Relaxed structures from a DFT study of Cd on In's site next to a vacancy of P in InP (F-43m)

They can include metastable forms and reference structures, such as a clean host or a free molecule. Learned potentials proposed many of the starting structures, and made any amorphous part.

A periodic cell (CdIn127P127), relaxed in r2SCAN:
255
Lattice="-11.8135 11.8135 11.8135 11.8135 -11.8135 11.8135 11.8135 11.8135 -11.8135" pbc="T T T"
P 13.294 10.322 -10.3
In 8.684 11.651 -8.684
P 13.293 7.368 -7.37
P 10.369 10.318 -7.384
P 7.365 13.329 -7.365
In 8.854 8.842 -5.896
In 5.889 11.805 -5.89
P 7.385 4.43 -4.428
P 13.301 4.421 -4.415
P 4.433 7.388 -4.433
P 10.346 7.378 -4.429
P 7.388 10.337 -4.431
P 4.428 13.298 -4.428
In 2.954 5.911 -2.954
In 5.906 8.859 -2.951
In 11.82 8.869 -2.96
In 2.951 11.813 -2.952
In 8.865 11.816 -2.951
In 5.912 14.772 -2.951
In 11.814 2.949 -2.946
In 17.817 2.942 -2.859
In 5.902 2.956 -2.948
In 8.858 5.906 -2.95
In 14.783 5.899 -2.945
In 2.948 17.727 -2.948
P 1.491 1.525 -1.491
P 7.378 1.477 -1.471
P 13.294 1.473 -1.473
P 4.436 4.445 -1.475
P 10.337 4.43 -1.474
P 16.264 4.422 -1.462
P 1.485 7.403 -1.486
P 7.387 7.389 -1.475
P 13.296 7.385 -1.482
P 4.434 10.342 -1.476
P 10.34 10.336 -1.477
P 1.478 13.294 -1.478
P 7.388 13.292 -1.476
P 4.43 16.245 -1.478
P 1.473 19.203 -1.473
P 19.359 1.526 -1.325
In 5.893 0 0.004
In 17.747 0.042 -0.017
In 2.95 2.969 -0.005
In 8.855 2.954 0.004
In 14.768 2.955 0.002
In 0.019 5.918 -0.019
In 5.906 5.915 0.003
In 11.814 5.912 -0.002
In 2.956 8.867 0.004
In 8.862 8.863 0.003
In 0.001 11.816 -0.001
In 5.911 11.815 0.003
In 2.959 14.765 0.001
In 0.008 17.707 -0.008
In 2.949 20.672 0.026
P 7.377 -1.478 1.478
P 4.416 1.478 1.475
P 10.334 1.471 1.476
P 16.247 1.478 1.478
P 1.42 4.392 1.468
P 7.38 4.433 1.479
P 13.291 4.435 1.476
P -1.477 7.379 1.476
P 4.407 7.368 1.482
P 10.337 7.385 1.479
P 1.476 10.343 1.479
P 7.377 10.33 1.481
P -1.476 13.295 1.475
P 4.434 13.29 1.48
P 10.338 13.285 1.479
P 1.482 16.238 1.481
P -1.477 19.17 1.477
P 4.437 19.186 1.483
In -0.322 2.85 2.638
In 14.764 0.003 2.948
In 5.898 2.948 2.945
In 11.811 2.954 2.946
In 17.714 2.985 2.927
In 2.908 5.874 2.943
In -0.008 8.862 2.947
In 0.022 20.636 2.931
In 11.81 -2.95 2.951
In 5.898 -2.949 2.96
In 2.925 0.01 2.957
In 8.855 -0.005 2.956
In -2.975 5.928 2.975
In 8.856 5.91 2.956
In 14.769 5.915 2.952
In 5.891 8.85 2.955
In 11.812 8.861 2.957
In -2.952 11.816 2.952
In 2.954 11.816 2.958
In 8.857 11.809 2.958
In 0.011 14.761 2.962
In 5.913 14.765 2.958
In -2.953 17.699 2.953
In 2.961 17.711 2.963
P 1.324 1.526 4.268
P 7.379 -4.43 4.438
P 13.288 -4.425 4.426
P 4.419 -1.463 4.431
P 10.332 -1.483 4.436
P 16.244 -1.476 4.425
P 7.377 1.476 4.427
P 13.289 1.478 4.426
P -1.48 4.405 4.374
P 4.409 4.422 4.414
P 10.335 4.428 4.426
P 16.245 4.437 4.431
P -4.441 7.409 4.441
P 1.469 7.384 4.422
P 7.375 7.383 4.434
P 13.292 7.386 4.432
P -1.474 10.344 4.432
P 4.428 10.34 4.435
P 10.335 10.336 4.436
P -4.43 13.29 4.429
P 7.386 13.289 4.436
P -1.473 16.234 4.436
P 4.441 16.237 4.444
P -4.427 19.188 4.427
P 1.497 13.297 4.452
In 2.859 2.942 5.81
In 5.916 -5.915 5.925
In 11.81 -5.898 5.907
In 2.958 -2.953 5.905
In 8.858 -2.963 5.922
In 14.764 -2.954 5.907
In 0.017 0.042 5.88
In 5.898 0.002 5.907
In 11.81 0.002 5.902
In -2.927 2.985 5.913
In 8.855 2.951 5.9
In 14.764 2.958 5.901
In -5.91 5.92 5.909
In -0.008 5.883 5.869
In 5.889 5.898 5.897
In 11.813 5.903 5.902
In -2.952 8.872 5.914
In 2.949 8.857 5.902
In 8.853 8.864 5.915
In -5.906 11.814 5.906
In 0.006 11.816 5.911
In 5.906 11.816 5.915
In 11.809 11.813 5.92
In -2.954 14.761 5.912
In 2.99 14.759 5.945
In -5.91 17.715 5.909
In 0.01 17.702 5.915
P 4.371 1.489 7.325
P 7.399 -7.392 7.404
P 13.289 -7.369 7.377
P 4.432 -4.43 7.387
P 10.331 -4.446 7.406
P 1.468 -1.464 7.36
P 7.379 -1.474 7.385
P 13.29 -1.472 7.379
P -1.478 1.478 7.379
P 10.333 1.477 7.38
P -4.431 4.437 7.381
P 1.462 4.422 7.363
P 7.37 4.424 7.372
P 13.291 4.432 7.383
P -7.389 7.388 7.388
P -1.473 7.372 7.364
P 4.426 7.383 7.381
P 10.33 7.372 7.377
P -4.434 10.341 7.391
P 1.485 10.34 7.388
P 13.284 10.339 7.399
P 7.382 10.35 7.394
P -7.378 13.295 7.377
P -1.476 13.288 7.389
P 4.489 13.303 7.442
In 2.949 0.003 8.845
In 5.869 2.946 8.823
In 2.944 5.899 8.844
In 0 8.854 8.849
In 11.818 -8.845 8.863
In 8.871 -5.939 8.906
In 5.911 -2.956 8.865
In 11.809 -2.947 8.857
In 8.855 0.003 8.86
In -0.003 2.955 8.859
In 11.812 2.952 8.854
In -2.952 5.915 8.858
In 8.851 5.897 8.852
In -5.918 8.868 8.868
In 5.909 8.861 8.855
In 11.788 8.858 8.864
In -8.865 11.84 8.865
In -2.958 11.816 8.867
In 2.968 11.817 8.864
In 8.856 11.824 8.888
P 7.391 -4.43 10.344
P 4.426 -1.473 10.328
P 10.334 -1.47 10.337
P 1.473 1.473 10.332
P 7.361 1.483 10.316
P -1.476 4.435 10.336
P 4.415 4.421 10.325
P 10.332 4.425 10.331
P -4.433 7.386 10.335
P 1.482 7.385 10.331
P 7.369 7.368 10.333
P -7.4 10.339 10.342
P -1.477 10.33 10.332
P 4.453 10.349 10.345
P 10.3 10.322 10.333
P 10.345 -7.421 10.393
Cd -11.607 11.621 11.606
In 5.944 -5.93 11.821
In 2.964 -2.96 11.813
In 8.866 -2.952 11.821
In 0.004 -0.003 11.816
In 5.902 0.003 11.807
In 2.946 2.949 11.812
In 8.851 2.947 11.802
In -2.947 2.954 11.816
In -5.902 5.904 11.814
In 0.002 5.912 11.813
In 5.898 5.889 11.804
In 8.883 8.822 11.791
In -2.958 8.861 11.814
In 2.96 8.869 11.807
In -0.003 11.81 11.809
In 9.176 -8.964 12.135
P 7.439 -7.408 13.293
P 4.449 -4.442 13.286
P 1.481 -1.483 13.29
P 7.381 -1.47 13.287
P 4.424 1.474 13.289
P -4.426 4.428 13.292
P 1.474 4.43 13.29
P 7.377 4.421 13.287
P -1.479 7.385 13.29
P 4.429 7.378 13.281
P 1.477 10.336 13.287
P 7.384 10.318 13.257
In 5.899 -2.941 14.765
In 2.946 0.003 14.771
In 5.901 2.947 14.767
In -0.004 2.954 14.772
In -2.957 5.91 14.771
In 2.95 5.906 14.769
In 5.896 8.842 14.772
P 4.422 -1.473 16.248
P 1.47 1.477 16.249
P -1.48 4.433 16.247
P 4.428 4.43 16.242
In 2.945 -2.946 17.731
In -2.945 2.948 17.729
In 2.948 2.956 17.724
P -1.476 1.478 19.211
